First-principles data

Ge_Ti in TiSi₂(131) (C54 phase, Si/Ti termination, site depth 0.6 Å), indexed with a < b < c, Ge off-site after relaxation; rev-vdW-DF2; vertical position of Ge above the clean surface's outermost atoms: 1.18 angstrom; off-center displacement of Ge: 2.07 angstrom; Ge–Si NN distance: 2.54 angstrom; Ge–Ti NN distance: 2.66 angstrom; atoms-in-molecules (AIM) charge of germanium: -0.13 e; maximum relaxation distance of any host atom: 0.45 angstrom